Calculated properties

## α-quartz silica [P3_221], (Hf_Si + F_i) complex, defect charge of -1
r2SCAN results
q_Bader(Si) for one atom 4.2 Å from the defect center: 3.22 e